transition-state theory on rev-vdW-DF2//r2SCAN+rVV10 predicts that the reaction O-H* + Hf(NO3)4 → O-Hf(NO3)3* + HNO3 at a full inhibitor layer of bis(dimethylamino)dimethylsilane (bound by SiMe2(NMe2)2 + H* → SiC4H12N* + C2H7N; 2.1 per nm²), less one molecule per cell, on amorphous SiO2 with 4.1 OH per nm² (1.45 nm² cell, gas at 10 Pa) (remark: not checked against measurements; one patch of a glass that a learned potential made; the reference layer relaxed to a lower form; the slab has a lower form; with estimated vibrations) has an Arrhenius activation energy of the surface reaction starting from the adsorbed state at 250 °C of 0.26 eV, a log10 of the first-order rate constant for reaction of the adsorbed species, in s⁻¹, at 250 °C of 8.7, a log kb (base 10, backward reaction, s⁻¹) at 250 °C of 13.0 and a log10 γ (γ = reaction probability per collision) at 250 °C of -3.9.
DFT-r2SCAN predicts that a single Li interstitial in amorphous SiOₓ, x = 1.5 (q = +1, ensemble mean over amorphous models, lowest-energy site in each) (remark: the glass is a bond-switching model) has a net spin magnetization of 0 μ_B.
ωB97M-V//ωB97X-D3(BJ) gives gaseous GaF3(CO) (name: carbonyltrifluorogallium) (remark: not checked against measurements; unsure, as CCSD(T) disagrees) a vertical IP of 14.12 eV.
r2SCAN ΔSCF on r2SCAN+rVV10 geometries gives a C atom (bonded to 3 H and N; one of 2 alike) of intact adsorbed SiMe3(NMe2) on non-crystalline Al2O3 carrying 7.2 OH per nm² of surface (coverage = 0.90/nm2) (remark: its lab check passed, but had no case like this; one small patch, and a learned potential made the glass; the surface is metastable, as it has a lower form) a C 1s binding energy (referenced to the vacuum level of the adsorbate-free surface, calibrated to one measured line) of 291.20 eV.
HSE06 on r2SCAN geometries gives an O atom (bonded to 4 In; 3.68 Å from the defect) at an O vacancy (charge 0; the missing O was bonded to 3 In; nearest metals In at 1.7 Å, In at 2.1 Å, In at 2.3 Å, In at 3.3 Å and In at 4.0 Å) in a-In2O3 (remark: such values missed their lab check; a learned potential made the glass; the structure isn't a minimum in HSE06; it may ionize in a larger cell) an electric quadrupole coupling constant C_Q of the O-17 nucleus of 4.77 MHz.
r2SCAN+rVV10 gives Sn-substituted α-PbO2-type TiO2 (1 Sn_Ti per 16 f.u.) (fully relaxed, space group C2) (remark: not checked against measurements; the α-PbO2-type cell's phonons weren't tested) an avg. bond distance for Ti of 1.941 Å, an ECoN(Ti) of 5.5, an avg. bond distance for Sn of 2.041 Å and an ECoN(Sn) of 5.9.
transition-state theory on ωB97M-V//r2SCAN+rVV10 predicts that the reaction GeH4(g) + Cl* → GeH3* + HCl(g) (exchange with a surface group; the two bonds swap partners) at a surface Si atom on Cl-covered Si(110) (1.25 nm² cell) (remark: not checked against measurements; includes the strain of a crowded layer) has a log10 of the number of barrier crossings per second per free site from the gas at 1 Torr, 400 °C of -24.0, a log10 of the number of barrier crossings per second per free site from the gas at 1 Torr, 600 °C of -17.9, a log10 of the number of barrier crossings per second per free site from the gas at 1 Torr, 800 °C of -14.0 and a log10 of the number of barrier crossings per second per free site from the gas at 1 Torr, 1000 °C of -11.3.
DFT (LDA) predicts that wurtzite AlN co-doped with Li (8.33% of cation sites) and V (8.33% of cation sites) (zero pressure, one Al40Li4V4N48 SQS) (remark: not checked against measurements; only r2SCAN+rVV10 found the lowest electronic state) has an a lattice parameter of 3.119 Å and a c of 4.894 Å.
DFT-r2SCAN gives an O atom (bonded to 3 In and 1 Zn at 1.93 to 2.45 Å) in amorphous InGaZnO4 with a low mass density of 5.24 g cm⁻³ (quenched sample no. 1, free of defects) (remark: such values missed their lab check; a learned potential made the glass) an electric quadrupole coupling constant C_Q of the O-17 nucleus of 3.68 MHz and an EFG tensor asymmetry of 0.44.
DFT-HSE06 predicts that wurtzite GaN co-doped with Be (8.33% of cation sites) and Ti (8.33% of cation sites) (zero external stress, random alloy modelled by one Ga40Be4Ti4N48 SQS, no domain walls) (remark: not checked against measurements) has an e33 of 0.73 C m⁻², an e31 of -0.31 C m⁻², an e15 of -0.19 C m⁻² and an e31,eff of a substrate-clamped thin film of -0.51 C m⁻².
B2GP-PLYP-D3(BJ)//ωB97X-D3(BJ) gives the gas-phase dissociative electron attachment e⁻ + Al(SH)2 → Al(SH) + SH⁻ (remark: not checked against measurements) a reaction threshold energy from thermochemistry at 0 K of 0.11 eV.
B3LYP-D4/C-PCM gives transition state 3 in the aqueous-phase Si–Ge scission of the SiGe model cluster Si(GeH3)F2-GeH3 by HF (3 further explicit waters, etchant at 1 mol/L, associative path; at this point: 2 H transfers) a r(Si–Ge_leaving) of 4.826 Å and an unsigned wavenumber of the imaginary mode of 449 cm⁻¹.
DFT-r2SCAN predicts that B_Si-B_C in zinc-blende carborundum (most stable configuration of each charge state) (remark: not checked against measurements) has a minimum principal component of the elastic dipole tensor for q = 0 (positive = expansive) of -0.3 eV, a middle principal value of the elastic dipole tensor Pij at q = 0 (positive = expands the crystal) of 0.3 eV and a largest principal value of the elastic dipole tensor in charge state 0 (positive for lattice expansion) of 0.3 eV.
r2SCAN ΔSCF gives a Ga atom (neighbours O at 1.81, 1.81 and 1.84 Å; H at 1.73 Å; nearest metal Zn at 2.72 Å; 1.73 Å from the defect) at an O vacancy holding two H (charge 0; as two H on metals; the missing O was bonded to 1 Ga and 2 Zn; nearest metals Zn at 1.8 Å, Zn at 1.9 Å, Ga at 2.4 Å, Zn at 3.3 Å and Ga at 3.3 Å) in amorphous In-Ga-Zn-O (In:Ga:Zn = 1:1:4) (remark: not checked against measurements; a learned potential made the glass) a Ga 2p core-level binding energy shift relative to the Ga average in the defect-free film of 0.44 eV.
ωB97M-V/SMD//B3LYP-D4 with no outer waters predicts that aqueous [Al(C6H4O2)(OH)(H2O)3] (octahedral, singlet, ligand bound by 2 phenolic O; ligand, in any protonation state: catecholate) has an Al IAO atomic charge of 1.45 e, an intrinsic atomic orbital charge on the catecholate ligand of -1.37 e, a mean IAO charge of the aqua ligands of 0.19 e, an IAO fragment charge of the hydroxido ligand of -0.64 e and a highest IAO charge on any H atom of 0.442 e.
CCSD(T)//PBE0-D3(BJ) predicts that the gas-phase reaction ScCl3(NCMe) → ScCl3 + MeCN (NCMe: acetonitrile) (remark: not checked against measurements) has a bond dissociation enthalpy at 298 K of 140.0 kJ mol⁻¹.